Relaxed structures from a DFT study of these cases:
- an N dangling bond (backed by two Si and one Ga) with added F near the interface of Si3N4 on the polar faces of GaN
- an N dangling bond (backed by two Si and one Ga) near the interface of Si3N4 on the polar faces of GaN

They can include metastable forms and reference structures, such as a clean host or a free molecule. Learned potentials proposed many of the starting structures, and made any amorphous part.

A periodic cell (FGa75H20N146Si50, net moment 2 μB), relaxed in r2SCAN:
292
Lattice="11.4786 0 0 -0.4415 11.4701 0 -0.2932 -0.2245 23.9293" pbc="T T T"
H 7.262 10.28 0.025
N 10.149 1.243 0.451
N 0.025 6.634 0.544
N 9.169 4.418 0.684
N 1.676 0.435 0.841
N 6.982 1.97 0.801
N 3.829 2.718 0.834
N 0.754 3.571 0.836
N 6.116 4.982 0.762
N 2.158 8.858 0.834
N 10.529 9.639 0.789
N 4.289 11.097 0.773
N 3.048 5.777 0.872
N 8.293 7.357 0.932
N 5.255 8.081 0.898
N 7.41 10.405 1.015
Ga 8.727 2.506 1.252
Ga 10.126 7.84 1.349
Ga 9.224 10.976 1.323
Ga 6.52 0.273 1.441
Ga 0.395 1.684 1.36
Ga 5.68 3.173 1.41
Ga 10.94 4.878 1.418
Ga 4.742 6.263 1.419
Ga 1.773 7.029 1.369
Ga 0.833 10.185 1.388
Ga 3.363 0.906 1.453
Ga 2.574 4.086 1.468
Ga 7.83 5.562 1.463
Ga 3.907 9.343 1.49
Ga 6.99 8.615 1.565
N 0.35 1.734 3.34
N 8.789 2.498 3.272
N 10.96 4.824 3.342
N 10.099 7.838 3.315
N 9.214 10.931 3.304
N 6.525 0.188 3.4
N 3.467 0.941 3.407
N 5.645 3.252 3.373
N 2.563 3.993 3.412
N 7.865 5.541 3.384
N 4.807 6.308 3.39
N 1.685 7.081 3.357
N 3.902 9.357 3.413
N 0.809 10.116 3.364
N 6.995 8.604 3.469
Ga 1.675 0.442 3.993
Ga 10.086 1.23 3.996
Ga 7.006 1.987 3.961
Ga 3.894 2.724 4.035
Ga 0.796 3.5 4.004
Ga 9.203 4.258 3.986
Ga 6.094 5.02 4.027
Ga 3.017 5.797 3.988
Ga -0.059 6.592 4.021
Ga 8.345 7.325 4.02
Ga 2.114 8.853 4.026
Ga 10.525 9.638 3.98
Ga 7.449 10.42 4.01
Ga 5.221 8.074 4.06
Ga 4.337 11.149 4.059
N 7.004 1.969 5.935
N 9.21 4.255 5.938
N 10.526 9.629 5.942
N 1.683 0.438 5.969
N 10.092 1.207 5.961
N 3.898 2.722 5.988
N 0.805 3.489 5.962
N 6.109 5.013 5.97
N 3.016 5.784 5.954
N -0.07 6.562 5.97
N 8.339 7.324 5.962
N 5.22 8.074 5.995
N 2.123 8.855 5.977
N 7.451 10.396 5.963
N 4.338 11.141 6.006
Ga 6.557 0.19 6.604
Ga 3.439 0.945 6.632
Ga 0.377 1.71 6.639
Ga 8.761 2.471 6.595
Ga 5.671 3.222 6.599
Ga 2.571 4.002 6.609
Ga 10.974 4.766 6.599
Ga 7.881 5.532 6.57
Ga 4.777 6.278 6.608
Ga 1.709 7.063 6.603
Ga 10.099 7.858 6.605
Ga 6.999 8.604 6.579
Ga 3.889 9.349 6.616
Ga 0.806 10.133 6.632
Ga 9.214 10.895 6.614
N 8.76 2.464 8.548
N 7.879 5.534 8.507
N 1.719 7.051 8.547
N 6.992 8.595 8.523
N 6.549 0.165 8.567
N 3.442 0.936 8.594
N 0.392 1.695 8.618
N 5.668 3.207 8.554
N 2.575 3.984 8.57
N 10.989 4.756 8.55
N 4.78 6.256 8.558
N 10.107 7.876 8.555
N 3.887 9.323 8.555
N 0.819 10.122 8.61
N 9.219 10.888 8.573
Ga 9.203 4.267 9.143
Ga -0.058 6.566 9.143
Ga 8.331 7.324 9.124
Ga 5.229 8.051 9.149
Ga 10.088 1.201 9.222
Ga 6.997 1.949 9.204
Ga 3.9 2.722 9.222
Ga 6.127 4.99 9.164
Ga 3.009 5.758 9.219
Ga 2.131 8.823 9.234
Ga 7.453 10.364 9.184
Ga 4.32 11.105 9.169
Ga 1.706 0.411 9.317
Ga 0.83 3.483 9.261
Ga 10.541 9.651 9.289
N 8.339 7.34 11.039
N 9.194 4.296 11.064
N 6.139 4.955 11.113
N -0.063 6.592 11.057
N 5.236 8.005 11.086
N 7.455 10.347 11.144
N 4.288 11.04 11.107
N 10.075 1.214 11.167
N 6.998 1.92 11.174
N 3.91 2.716 11.188
N 3.004 5.731 11.18
N 2.142 8.776 11.19
N 1.736 0.386 11.335
N 0.832 3.489 11.256
N 10.548 9.706 11.311
Ga 6.502 0.094 11.698
Ga 8.777 2.529 11.738
Ga 10.961 4.822 11.686
Ga 7.87 5.588 11.716
Ga 4.795 6.208 11.723
Ga 10.088 7.859 11.724
Ga 6.992 8.552 11.705
Ga 3.538 0.918 11.822
Ga 5.687 3.195 11.802
Ga 1.667 6.988 11.823
Ga 3.924 9.235 11.768
Ga 0.351 1.688 11.921
Ga 9.135 10.969 11.894
Ga 2.605 3.977 11.96
Ga 0.905 10.025 12.03
H 4.142 1.177 13.427
H 0.212 1.566 13.462
N 10.586 5.319 13.522
N 5.701 11.288 13.505
N 8.921 2.934 13.596
N 8.013 5.751 13.645
N 4.946 6.069 13.629
N 9.98 7.801 13.625
N 6.947 8.246 13.592
N 1.416 6.953 13.747
N 3.999 8.635 13.756
N 5.639 3.141 13.86
N 3.039 4.059 13.906
N 9.056 -0.019 13.956
N 1.346 9.579 13.96
H 6.617 3.352 14.081
Si 9.108 4.556 14.103
F 0.74 4.037 14.161
Si 8.372 7.4 14.153
Si 5.458 7.585 14.206
H 4.195 9.568 14.152
Si -0.23 6.795 14.277
Si 5.572 1.21 14.443
H 1.716 1.311 14.421
Si 4.623 4.591 14.419
Si 2.314 8.231 14.483
H 9.394 11.035 14.504
Si 6.985 11.111 14.603
Si 8.754 1.709 14.769
N 2.251 0.609 14.911
N 7.173 1.316 15.189
Si 0.995 10.652 15.178
Si 1.878 3.697 15.335
N -0.614 11.065 15.668
N 3.357 2.749 15.845
N 9.218 4.413 15.763
N 8.467 7.873 15.846
N 4.783 0.412 15.898
N 5.673 7.636 15.915
N 6.638 10.149 15.945
N 0.551 2.636 16.002
N -0.398 6.821 16.018
N 4.721 4.846 16.123
Si 3.223 1.108 16.199
N 9.69 1.846 16.192
N 2.748 8.031 16.182
Si 10.463 3.401 16.348
H 9.156 5.26 16.312
Si -0.24 1.164 16.437
N 1.831 5.157 16.382
Si 7.032 8.566 16.454
Si 9.824 7.671 16.889
Si 4.34 7.905 16.9
N 1.368 10.195 16.857
Si 5.335 10.846 16.919
H 6.388 2.04 17.012
Si 4.543 3.363 16.991
Si 3.351 5.363 17.156
Si 0.423 5.751 17.171
Si -0.294 10.417 17.269
N 4.256 9.565 17.502
Si 2.51 9.208 17.574
N 5.694 2.359 17.697
N 10.905 4.333 17.695
N 2.643 1.303 17.818
N 10.362 9.067 17.842
H 6.785 6.098 17.857
N -0.141 0.447 18.081
N 9.371 6.562 18.102
N 3.982 6.669 18.075
N 6.869 0.126 18.176
N 3.446 3.981 18.168
N 7.092 8.772 18.164
H 2.256 0.503 18.29
N 0.58 6.78 18.584
H 8.755 2.182 18.656
Si 7.918 6.06 18.797
Si 2.632 2.686 18.877
Si 7.383 10.37 18.886
Si 5.92 1.287 19.135
Si 10.009 3.943 19.138
N 9.594 2.257 19.23
N 8.324 4.492 19.347
N 2.09 8.881 19.302
Si 10.551 6.558 19.381
Si 10.334 0.738 19.482
N 8.978 10.704 19.507
Si 10.134 9.354 19.584
Si 6.489 8.144 19.725
Si 4.243 6.285 19.795
N 4.974 -0.05 19.936
N 1.272 3.032 19.933
Si 1.588 7.293 19.925
N 3.786 2.305 20.08
N 5.395 4.921 20.146
N 10.908 5.037 20.129
N 4.871 7.936 20.235
N 6.377 2.505 20.347
N 2.539 5.875 20.263
N 7.489 6.895 20.272
N 9.891 7.844 20.296
N 6.633 9.771 20.319
Si 7.08 4.079 20.431
N 2.141 0.345 20.477
Si 1.116 4.67 20.605
N -0.021 9.921 20.572
Si 1.714 10.089 20.559
Si 4.861 3.382 20.725
Si 3.773 0.757 20.782
Si 4.772 9.757 20.789
Si 1.123 1.615 21.044
H -0.39 10.709 21.119
N 10.984 0.949 21.173
Si 8.697 7.429 21.467
H 0.151 8.258 21.518
N 0.693 7.395 21.557
N 3.126 9.894 21.656
Si 7.249 10.124 21.919
N 8.347 0.318 22.147
N 7.343 4.325 22.171
N 0.778 4.844 22.325
N 8.203 8.788 22.337
N 4.497 3.645 22.393
N 9.535 6.067 22.364
N 5.515 10.16 22.397
H 7.542 0.865 22.475
N 4.068 0.951 22.461
Si 9.79 1.283 22.516
N 1.669 2.317 22.526
N 10.109 3.06 22.525
H 5.463 6.126 22.566
Si -0.168 6.253 22.641
Si 8.953 4.427 22.834
Si 5.765 4.729 22.94
Si 4.037 10.838 22.95
Si 3.417 2.416 23.039
Si 0.374 3.369 23.041
H 1.918 8.629 23.74
H 10.157 9.399 23.697
H 7.947 7.279 23.849
H 5.003 7.908 23.808

A periodic cell (FGa75H20N146Si50, charge -2), relaxed in r2SCAN:
292
Lattice="11.4786 0 0 -0.4415 11.4701 0 -0.2932 -0.2245 23.9293" pbc="T T T"
H 7.233 10.292 0.023
N 10.152 1.253 0.441
N 0.025 6.643 0.551
N 9.173 4.428 0.685
N 1.676 0.442 0.841
N 6.983 1.978 0.801
N 3.83 2.728 0.842
N 0.754 3.582 0.838
N 6.123 4.994 0.775
N 2.157 8.865 0.833
N 10.528 9.646 0.785
N 4.293 11.1 0.779
N 3.049 5.786 0.871
N 8.292 7.367 0.93
N 5.254 8.088 0.899
N 7.406 10.412 1.01
Ga 8.731 2.512 1.246
Ga 9.221 10.987 1.312
Ga 6.519 0.283 1.447
Ga 0.392 1.691 1.355
Ga 5.681 3.182 1.414
Ga 10.94 4.887 1.422
Ga 4.742 6.269 1.426
Ga 1.773 7.036 1.374
Ga 10.124 7.848 1.351
Ga 0.83 10.192 1.388
Ga 3.364 0.913 1.452
Ga 2.573 4.095 1.471
Ga 7.835 5.571 1.47
Ga 3.906 9.349 1.493
Ga 6.988 8.624 1.565
N 0.342 1.74 3.334
N 8.782 2.506 3.267
N 10.953 4.831 3.341
N 10.091 7.843 3.312
N 9.205 10.937 3.294
N 6.518 0.196 3.4
N 3.46 0.947 3.404
N 5.64 3.26 3.374
N 2.557 4.001 3.41
N 7.861 5.549 3.387
N 4.8 6.315 3.393
N 1.679 7.086 3.356
N 3.896 9.363 3.412
N 0.801 10.12 3.361
N 6.988 8.611 3.467
Ga 1.667 0.448 3.994
Ga 10.076 1.236 3.995
Ga 6.999 1.994 3.969
Ga 3.886 2.732 4.039
Ga 0.788 3.506 4.005
Ga 9.197 4.264 3.992
Ga 6.088 5.028 4.035
Ga 3.009 5.802 3.999
Ga -0.067 6.598 4.027
Ga 8.338 7.333 4.03
Ga 2.108 8.857 4.03
Ga 10.514 9.643 3.979
Ga 7.44 10.427 4.015
Ga 5.213 8.081 4.07
Ga 4.329 11.156 4.063
N 6.988 1.974 5.934
N 9.198 4.261 5.935
N 10.506 9.628 5.931
N 1.668 0.441 5.961
N 10.07 1.21 5.951
N 3.883 2.731 5.984
N 0.791 3.496 5.952
N 6.097 5.021 5.97
N 3.004 5.787 5.956
N -0.083 6.566 5.967
N 8.326 7.33 5.963
N 5.207 8.082 5.998
N 2.115 8.855 5.972
N 7.432 10.402 5.962
N 4.324 11.147 6.002
Ga 6.539 0.197 6.62
Ga 3.426 0.953 6.637
Ga 0.356 1.718 6.634
Ga 8.743 2.48 6.605
Ga 5.656 3.231 6.611
Ga 2.553 4.006 6.625
Ga 10.963 4.769 6.612
Ga 7.869 5.536 6.584
Ga 4.763 6.284 6.623
Ga 1.693 7.064 6.618
Ga 10.088 7.858 6.622
Ga 6.986 8.61 6.594
Ga 3.876 9.359 6.629
Ga 0.787 10.128 6.624
Ga 9.198 10.896 6.619
N 8.733 2.477 8.544
N 10.977 4.755 8.548
N 7.866 5.539 8.51
N 1.697 7.049 8.55
N 6.976 8.601 8.526
N 6.521 0.173 8.575
N 3.419 0.949 8.583
N 0.357 1.701 8.586
N 5.648 3.219 8.55
N 2.546 3.987 8.571
N 4.762 6.264 8.561
N 10.093 7.867 8.561
N 3.871 9.339 8.562
N 0.789 10.101 8.576
N 9.194 10.881 8.565
Ga 8.317 7.326 9.147
Ga 10.058 1.202 9.218
Ga 6.971 1.961 9.225
Ga 3.88 2.739 9.243
Ga 9.197 4.277 9.171
Ga 6.115 4.998 9.185
Ga 2.988 5.756 9.245
Ga -0.075 6.553 9.184
Ga 5.212 8.059 9.165
Ga 2.111 8.821 9.237
Ga 7.427 10.373 9.206
Ga 4.286 11.125 9.205
Ga 1.661 0.4 9.265
Ga 0.802 3.474 9.298
Ga 10.517 9.646 9.305
N 8.327 7.347 11.049
N 10.023 1.209 11.129
N 9.196 4.313 11.077
N 6.131 4.975 11.117
N -0.076 6.568 11.089
N 5.221 8.025 11.09
N 4.229 11.083 11.148
N 1.663 0.331 11.2
N 6.963 1.934 11.179
N 3.898 2.75 11.183
N 2.982 5.725 11.179
N 2.132 8.771 11.178
N 7.412 10.36 11.152
N 0.791 3.45 11.266
N 10.514 9.692 11.316
Ga 6.459 0.116 11.734
Ga 8.759 2.539 11.731
Ga 4.769 6.218 11.728
Ga 6.983 8.558 11.724
Ga 3.4 0.986 11.801
Ga 5.661 3.219 11.833
Ga 10.967 4.797 11.808
Ga 7.868 5.589 11.755
Ga 1.661 6.984 11.843
Ga 10.082 7.84 11.767
Ga 3.906 9.256 11.779
Ga 0.339 1.628 11.943
Ga 9.102 10.985 11.911
Ga 2.54 3.96 12.046
Ga 0.889 10.035 11.981
F 2.23 1.92 13.107
H -0.071 1.204 13.404
N 5.685 11.286 13.539
H 4.207 1.171 13.582
N 8.897 2.948 13.562
N 4.953 6.097 13.619
N 6.975 8.241 13.604
N 10.828 5.098 13.687
N 8.076 5.745 13.653
N 1.399 7.07 13.748
N 10.013 7.781 13.655
N 4.041 8.658 13.756
N 9.018 -0.021 13.933
N 5.559 3.217 13.853
N 2.838 4.306 13.919
N 1.538 9.746 13.915
H 6.512 3.499 14.109
Si 9.217 4.563 14.091
H 4.247 9.598 14.13
Si 8.407 7.381 14.152
Si 5.482 7.587 14.206
Si -0.222 6.69 14.264
Si 4.474 4.646 14.383
H 1.968 1.212 14.463
Si 5.505 1.223 14.46
Si 2.359 8.284 14.465
H 9.363 11.039 14.492
Si 6.969 11.14 14.622
Si 8.758 1.729 14.729
N 7.163 1.345 15.205
Si 0.936 10.557 15.217
N 1.865 0.713 15.359
Si 2.064 3.732 15.357
N 0.557 2.89 15.609
N 10.765 10.924 15.586
N 9.132 4.358 15.774
N 4.736 0.375 15.949
N 3.428 2.694 15.889
N 5.678 7.649 15.924
N 8.471 7.859 15.856
Si 0.046 1.205 16.029
N 9.882 1.821 16.018
N -0.388 6.795 16.03
N 6.635 10.16 15.963
N 4.678 4.865 16.109
Si 10.488 3.432 16.243
N 2.769 8.056 16.177
H 9.039 5.203 16.319
Si 3.219 1.114 16.361
N 1.871 5.165 16.437
Si 7.045 8.572 16.448
Si 9.837 7.657 16.878
Si 4.347 7.924 16.908
N 1.274 10.108 16.881
Si 5.32 10.83 16.941
H 6.382 2.021 17.004
Si 4.564 3.375 16.989
Si 3.384 5.379 17.195
Si 0.436 5.735 17.168
Si -0.403 10.447 17.225
Si 2.484 9.202 17.58
N 4.247 9.564 17.552
N 5.719 2.369 17.71
N 10.943 4.277 17.658
N 10.32 9.067 17.845
H 6.789 6.114 17.867
N -0.092 0.504 17.979
N 2.632 1.311 17.954
N 9.385 6.549 18.106
N 4.005 6.694 18.101
N 6.878 0.129 18.185
N 3.505 4.002 18.217
N 7.1 8.781 18.167
H 1.993 0.617 18.314
H 8.775 2.185 18.578
N 0.589 6.778 18.593
Si 7.928 6.07 18.798
Si 2.667 2.73 18.931
Si 7.41 10.383 18.877
Si 5.953 1.301 19.138
Si 10.015 3.941 19.09
N 9.581 2.265 19.198
N 8.328 4.502 19.346
N 2.097 8.881 19.328
Si 10.384 0.769 19.372
Si 10.557 6.563 19.378
N 9.012 10.735 19.476
Si 10.15 9.366 19.573
Si 6.505 8.161 19.724
Si 4.254 6.308 19.812
Si 1.592 7.301 19.931
N 4.995 -0.021 19.959
N 1.282 3.055 19.952
N 10.905 5.03 20.11
N 3.776 2.341 20.162
N 5.411 4.946 20.185
N 2.547 5.891 20.284
N 7.502 6.91 20.276
N 9.907 7.854 20.299
N 4.893 7.956 20.261
N 6.661 9.788 20.32
N 6.384 2.524 20.361
Si 7.092 4.096 20.433
N 2.153 0.35 20.532
Si 1.11 4.684 20.605
N -0.015 9.934 20.583
Si 1.72 10.098 20.573
Si 3.785 0.774 20.802
Si 4.88 3.404 20.755
Si 4.789 9.774 20.792
Si 1.131 1.629 21.05
N 10.991 0.981 21.135
H -0.386 10.745 21.093
Si 8.71 7.444 21.463
H 0.152 8.271 21.528
N 0.697 7.409 21.576
N 3.146 9.902 21.669
Si 7.268 10.136 21.918
N 8.359 0.329 22.141
N 7.356 4.338 22.18
N 0.773 4.859 22.327
N 8.221 8.801 22.343
N 4.516 3.662 22.425
N 9.542 6.079 22.369
N 5.536 10.174 22.404
H 7.556 0.873 22.479
N 4.085 0.961 22.485
Si 9.805 1.296 22.476
N 1.675 2.332 22.539
N 10.116 3.073 22.526
H 5.485 6.148 22.59
Si -0.166 6.268 22.646
Si 8.963 4.439 22.834
Si 3.426 2.428 23.045
Si 0.379 3.382 23.043
Si 5.781 4.746 22.952
Si 4.051 10.844 22.954
H 1.917 8.633 23.74
H 10.153 9.403 23.693
H 7.947 7.287 23.847
H 5 7.912 23.809

A periodic cell (FGa75H20N146Si50, charge -1, net moment 1 μB), relaxed in r2SCAN:
292
Lattice="11.4786 0 0 -0.4415 11.4701 0 -0.2932 -0.2245 23.9293" pbc="T T T"
H 7.235 10.288 0.025
N 10.152 1.252 0.439
N 0.025 6.644 0.552
N 9.173 4.428 0.686
N 1.676 0.442 0.841
N 6.982 1.977 0.8
N 3.83 2.728 0.843
N 0.755 3.581 0.839
N 6.122 4.993 0.776
N 2.157 8.865 0.836
N 10.528 9.646 0.787
N 4.292 11.101 0.78
N 3.048 5.786 0.872
N 8.292 7.366 0.933
N 5.254 8.088 0.902
N 7.406 10.412 1.012
Ga 8.73 2.511 1.247
Ga 9.222 10.986 1.313
Ga 6.52 0.282 1.448
Ga 0.392 1.69 1.357
Ga 5.682 3.181 1.417
Ga 10.941 4.886 1.424
Ga 4.741 6.27 1.428
Ga 1.774 7.036 1.376
Ga 10.124 7.849 1.353
Ga 0.831 10.192 1.39
Ga 3.362 0.912 1.456
Ga 2.573 4.095 1.474
Ga 7.835 5.571 1.472
Ga 3.906 9.349 1.495
Ga 6.988 8.623 1.569
N 0.342 1.74 3.336
N 8.782 2.505 3.267
N 10.953 4.831 3.343
N 10.092 7.843 3.314
N 9.205 10.937 3.296
N 6.518 0.196 3.402
N 3.46 0.947 3.407
N 5.64 3.26 3.376
N 2.557 4.001 3.414
N 7.861 5.549 3.389
N 4.8 6.315 3.395
N 1.679 7.086 3.359
N 3.896 9.363 3.415
N 0.802 10.12 3.363
N 6.988 8.61 3.471
Ga 1.667 0.448 3.993
Ga 10.076 1.235 3.994
Ga 6.999 1.994 3.967
Ga 3.887 2.732 4.039
Ga 0.788 3.506 4.004
Ga 9.197 4.264 3.99
Ga 6.088 5.028 4.034
Ga 3.009 5.803 3.999
Ga -0.066 6.598 4.027
Ga 8.338 7.332 4.029
Ga 2.108 8.857 4.031
Ga 10.515 9.643 3.979
Ga 7.441 10.427 4.015
Ga 5.214 8.081 4.07
Ga 4.33 11.156 4.063
N 6.989 1.974 5.935
N 9.197 4.26 5.937
N 10.508 9.629 5.935
N 1.669 0.441 5.963
N 10.071 1.21 5.953
N 3.884 2.731 5.987
N 0.791 3.495 5.954
N 6.098 5.023 5.972
N 3.004 5.788 5.959
N -0.082 6.566 5.969
N 8.327 7.33 5.966
N 5.207 8.082 6.001
N 2.114 8.855 5.978
N 7.433 10.402 5.964
N 4.324 11.147 6.005
Ga 6.54 0.197 6.616
Ga 3.426 0.952 6.633
Ga 0.356 1.716 6.63
Ga 8.744 2.479 6.602
Ga 5.659 3.232 6.606
Ga 2.553 4.006 6.618
Ga 10.961 4.771 6.605
Ga 7.87 5.537 6.582
Ga 4.763 6.285 6.621
Ga 1.693 7.064 6.616
Ga 10.088 7.859 6.619
Ga 6.986 8.609 6.591
Ga 3.876 9.358 6.628
Ga 0.788 10.129 6.625
Ga 9.198 10.896 6.616
N 8.734 2.477 8.546
N 10.974 4.758 8.545
N 7.867 5.54 8.512
N 6.976 8.599 8.528
N 6.522 0.173 8.576
N 3.418 0.948 8.587
N 0.358 1.698 8.589
N 5.654 3.221 8.55
N 2.545 3.987 8.571
N 4.762 6.264 8.565
N 1.697 7.049 8.555
N 10.095 7.868 8.563
N 3.871 9.338 8.566
N 0.791 10.105 8.585
N 9.195 10.881 8.566
Ga 8.318 7.327 9.142
Ga 10.058 1.201 9.213
Ga 6.973 1.959 9.219
Ga 3.885 2.739 9.219
Ga 9.196 4.277 9.166
Ga 6.117 5.001 9.179
Ga 2.989 5.757 9.234
Ga -0.077 6.553 9.179
Ga 5.213 8.06 9.161
Ga 2.112 8.822 9.234
Ga 7.428 10.371 9.198
Ga 4.289 11.124 9.197
Ga 1.663 0.404 9.271
Ga 0.795 3.475 9.276
Ga 10.517 9.645 9.299
N 8.329 7.347 11.049
N 10.024 1.208 11.131
N 9.195 4.311 11.077
N 6.133 4.981 11.12
N -0.075 6.566 11.091
N 5.218 8.024 11.095
N 7.414 10.357 11.148
N 4.229 11.085 11.146
N 1.667 0.343 11.227
N 6.962 1.931 11.182
N 3.909 2.751 11.169
N 2.983 5.719 11.186
N 2.131 8.77 11.183
N 0.782 3.452 11.25
N 10.516 9.692 11.316
Ga 6.462 0.11 11.726
Ga 8.757 2.538 11.728
Ga 7.874 5.591 11.749
Ga 4.772 6.221 11.721
Ga 6.984 8.558 11.719
Ga 3.407 0.989 11.786
Ga 5.67 3.224 11.817
Ga 10.96 4.798 11.803
Ga 1.659 6.986 11.832
Ga 10.082 7.841 11.763
Ga 3.905 9.26 11.777
Ga 0.325 1.637 11.936
Ga 9.103 10.979 11.901
Ga 2.538 3.94 11.961
Ga 0.884 10.032 11.98
F 2.28 2.035 13.115
H -0.042 1.259 13.414
N 5.689 11.245 13.53
H 4.225 1.171 13.573
N 8.884 2.943 13.563
N 4.918 6.113 13.631
N 6.976 8.236 13.603
N 10.83 5.079 13.692
N 8.073 5.741 13.653
N 10.023 7.766 13.654
N 5.562 3.237 13.848
N 1.434 7.005 13.76
N 4.034 8.66 13.762
N 9.025 -0.028 13.93
N 2.856 4.292 13.947
N 1.503 9.696 13.924
H 6.53 3.492 14.083
Si 9.211 4.555 14.093
H 4.234 9.603 14.133
Si 8.411 7.376 14.154
Si 5.479 7.608 14.212
Si -0.224 6.671 14.269
H 1.939 1.218 14.438
Si 4.568 4.656 14.421
Si 5.518 1.17 14.453
Si 2.362 8.264 14.476
H 9.372 11.034 14.488
Si 6.979 11.113 14.612
Si 8.752 1.716 14.721
N 7.156 1.327 15.184
Si 0.929 10.551 15.214
N 1.871 0.705 15.325
Si 2.013 3.73 15.448
N 0.537 2.877 15.649
N 10.761 10.921 15.593
N 9.115 4.359 15.778
N 4.736 0.379 15.937
N 3.407 2.721 15.856
N 5.678 7.649 15.927
N 8.474 7.858 15.856
N 9.858 1.819 16.024
N -0.387 6.793 16.03
N 6.637 10.155 15.964
Si 0.011 1.188 16.078
N 4.703 4.869 16.131
N 2.769 8.043 16.186
Si 3.215 1.115 16.325
Si 10.458 3.43 16.262
H 9.023 5.209 16.318
N 1.871 5.18 16.442
Si 7.048 8.568 16.456
Si 9.836 7.656 16.883
Si 4.351 7.93 16.916
N 1.281 10.117 16.879
Si 5.324 10.833 16.942
H 6.38 2.02 17.002
Si 4.565 3.376 16.995
Si 3.392 5.392 17.211
Si 0.42 5.742 17.182
Si -0.397 10.437 17.23
N 4.244 9.571 17.543
Si 2.483 9.202 17.586
N 5.706 2.358 17.7
N 10.935 4.283 17.663
N 10.325 9.063 17.849
N 2.634 1.331 17.918
H 6.794 6.115 17.866
N -0.095 0.511 17.962
N 9.387 6.55 18.111
N 4.014 6.7 18.109
N 6.876 0.133 18.182
N 3.493 3.996 18.2
N 7.1 8.783 18.17
H 2.017 0.62 18.283
H 8.761 2.19 18.598
N 0.588 6.78 18.597
Si 7.928 6.072 18.802
Si 2.665 2.726 18.933
Si 7.41 10.387 18.878
Si 5.946 1.298 19.144
Si 10.012 3.946 19.101
N 9.585 2.268 19.193
N 8.328 4.503 19.349
N 2.098 8.881 19.326
Si 10.384 0.773 19.374
Si 10.556 6.566 19.389
N 9.015 10.74 19.466
Si 10.147 9.367 19.579
Si 6.508 8.164 19.732
Si 4.26 6.312 19.828
N 1.286 3.056 19.95
Si 1.593 7.302 19.938
N 4.993 -0.025 19.954
N 3.791 2.333 20.142
N 10.908 5.032 20.113
N 5.409 4.943 20.178
N 2.55 5.891 20.28
N 7.501 6.91 20.279
N 9.904 7.857 20.304
N 4.894 7.96 20.265
N 6.663 9.793 20.321
N 6.388 2.524 20.355
Si 7.094 4.096 20.438
N 2.153 0.356 20.51
Si 1.112 4.685 20.612
N -0.014 9.939 20.576
Si 1.721 10.102 20.569
Si 3.784 0.77 20.801
Si 4.882 3.401 20.755
Si 4.789 9.776 20.796
Si 1.131 1.63 21.05
N 10.992 0.982 21.129
H -0.386 10.748 21.09
Si 8.708 7.444 21.471
H 0.154 8.271 21.528
N 0.697 7.408 21.573
N 3.143 9.909 21.664
Si 7.266 10.14 21.922
N 8.358 0.332 22.138
N 7.354 4.338 22.181
N 0.776 4.859 22.33
N 8.217 8.803 22.344
N 4.514 3.66 22.421
N 9.543 6.079 22.369
N 5.533 10.178 22.403
H 7.557 0.875 22.481
N 4.082 0.963 22.481
Si 9.804 1.296 22.481
N 1.675 2.332 22.536
N 10.117 3.073 22.524
H 5.481 6.144 22.587
Si -0.165 6.268 22.652
Si 8.963 4.438 22.837
Si 3.425 2.428 23.049
Si 0.379 3.381 23.045
Si 5.779 4.745 22.956
Si 4.049 10.847 22.958
H 1.918 8.634 23.743
H 10.156 9.403 23.696
H 5 7.911 23.811
H 7.945 7.286 23.851
